Computed values

## Ge3Si2C [Imm2]
LDA results
N(E) within ~0.2 eV of EF: 0.064 states/eV per atom
Voigt–Reuss–Hill shear modulus: 73.57 GPa
VRH Young's modulus: 178.6 GPa